Calculated properties

According to LAK on r2SCAN geometries, an O atom (bonded to 1 In, 1 Ga and 2 Zn; 2.80 Å from the defect) at an O vacancy (charge 0; the missing O was bonded to 1 In, 1 Ga and 2 Zn; nearest metals Zn at 1.7 Å, Ga at 1.8 Å, Zn at 2.3 Å, In at 2.4 Å and Zn at 2.9 Å) in a-InGaZnO4 obtained at a quenching rate of 3 K ps⁻¹ (remark: such values missed their lab check; a learned potential made the glass) has a ¹⁷O quadrupolar coupling constant C_Q of -1.58 MHz.